DFT results

Cu3Ag (C2/m) / r2SCAN / volume-normalized absorption cross section of a small nanosphere in water (400–700 nm) 28 μm²/μm³ / volume-normalized absorption cross section of a small nanosphere in water (700–1350 nm) 1.4 μm²/μm³
NaHgReO4 (Cmcm, orthorhombic) / r2SCAN+rVV10 / d_NN(Re–O) 1.72 Å / d_NN(Na–O) 2.29 Å / d_NN(Hg–O) 3.12 Å
KBaGaF6 (P312) / r2SCAN / volume per atom 17.7 A^3/atom
ordered Zr0.5Ti0.5Fe2 (F-43m, cubic) / r2SCAN / heat of formation -0.21 eV per atom
GdScBr6 (C2, monoclinic) / r2SCAN+rVV10 / electron effective mass m_e* along the b direction 42 m_e / electron effective mass at 3° from the normal to the bc plane 50 m_e
SrMgZn (P4/nmm, tetragonal) / r2SCAN / ρλ product along the least favorable axis 46.9 ×10⁻¹⁶ Ω m²
RbCuHfSe3 (P21/m, monoclinic) / r2SCAN+rVV10 / heat of formation -1.29 eV per atom
Sr2CaAu6 (P6/mmm, hexagonal) / r2SCAN / real part ε_1 of the complex permittivity for 633 nm light -4.3 / imaginary dielectric function ε_2(633 nm) 12
Ta6MnFe5 (Immm, orthorhombic) / r2SCAN (remark: metallic, and in good metals electrons carry most of the heat) / Pugh's ratio B/G 2.53 / speed of sound (longitudinal) 4.93 km/s / speed of sound (transverse waves) 2.51 km/s / mean sound speed 2.81 km/s / T_D 345 K / theoretical minimum κ_L 0.94 W/(m K)
alpha-gallium orthophosphate / r2SCAN / VB1–VB2 splitting 0.00 eV
BaFe12O19 (P63/mmc) / r2SCAN+U / Pugh's ratio B/G 2.24 / speed of sound (longitudinal) 7.43 km/s / speed of sound (transverse waves) 3.93 km/s / mean sound speed 4.40 km/s / T_D 589 K / theoretical minimum κ_L 1.7 W/(m K)
Ni4Zn3Ga2 (C2/m, monoclinic) / r2SCAN / imaginary dielectric function ε_2 (interband only) at 0.5 eV 50 / imaginary dielectric function ε_2 (interband only) at 0.75 eV 35 / imaginary dielectric function ε_2 (interband only) at 1 eV 18 / imaginary dielectric function ε_2 (interband only) at 1.25 eV 19 / imaginary dielectric function ε_2 (interband only) at 1.5 eV 15 / imaginary dielectric function ε_2 (interband only) at 2 eV 11
AuF4 (Fdd2) / HSE06 / computed band gap 1.97 eV
BaZrSi2O7 (P21/c) / r2SCAN / VB1–VB2 splitting 0.00 eV
Nb2CAs MAX phase / r2SCAN / single-crystal elastic constant C11 350 GPa / single-crystal elastic constant C12 120 GPa / single-crystal elastic constant C13 160 GPa / single-crystal elastic constant C33 374 GPa / single-crystal elastic constant C44 171 GPa
BaGaSbS4 (P21/m, monoclinic) / r2SCAN+rVV10 / volume per atom 26.8 A^3/atom
LaTi3O7 (P21/m, monoclinic) / r2SCAN+U / single-crystal elastic constant C44 75.0 GPa / single-crystal elastic constant C55 71.3 GPa / single-crystal elastic constant C66 80.0 GPa / single-crystal elastic constant C15 13.9 GPa / single-crystal elastic constant C25 -12.3 GPa / single-crystal elastic constant C35 5.2 GPa
ordered Mg1.5Zn4.5Cu (Immm, orthorhombic) / r2SCAN / ρλ product along the least favorable axis 13.9 ×10⁻¹⁶ Ω m²
ScRhIr2B (P4/mmm, tetragonal) / r2SCAN / imaginary dielectric function ε_2 (interband only) at 3 eV 24 / imaginary dielectric function ε_2 (interband only) at 5 eV 12
NaNi4(PO4)3 (Pnnm) / r2SCAN+U / total magnetic moment per atom 0.20 μB/atom
Rb6MgCl8 (Fm-3m, cubic) / r2SCAN+rVV10 / energy above the ground-state hull 39 meV per atom / energy of cohesion 3.41 eV per atom / density ρ 2.58 g/cm^3
TbNiGa4 (Cmcm, orthorhombic) / r2SCAN / mean Bader basin volume V_Bader of Tb 17.0 Å3 / mean Bader basin volume V_Bader of Ni 14.5 Å3 / mean Bader basin volume V_Bader of Ga 17.3 Å3
CsCu(BF4)2 (R-3) / r2SCAN shifted to the HSE06 gap / photon energy hν at the 1 per micron onset of direct absorption 6.80 eV / computed absorption edge offset above E_g 2.50 eV / photon energy hν at the 10 per micron onset of direct absorption 10.56 eV / absorption coefficient at 589 nm from direct transitions 0.00 per μm / ideal PCE at 0.5 μm absorber thickness (direct transitions only) 0.0 %
VRh4Pt3 (I4/mmm, tetragonal) / r2SCAN / bare Drude plasma energy 5.21 eV / minimum unscreened plasma energy over polarizations 3.82 eV / −ε_1/ε_2 at 633 nm 0.71 / α_s (opaque sample) 22 % / light transmittance τ_v of a 10 nm layer 10 % / width of the photon-energy range with hyperbolic dispersion 0.00 eV